{"formula": "non-crystalline Al2O3 with F, in reconstructed form", "case": "one impact of a neutral 25 eV Ar atom, normal incidence, aimed at a point 0.1 Å from the middle of the widest gap between the top atoms, trajectory passing 0.39 Å from Al 1.4 Å below the top and 1.55 Å from O 0.9 Å below the top, slab at 0 K, depth measured down from the host's highest atom, negative above it", "xc": "r²SCAN molecular dynamics", "remark": "one trajectory, not a mean; a learned potential made the glass", "rise in potential energy 241.7 fs into the simulation [eV]": 7.87}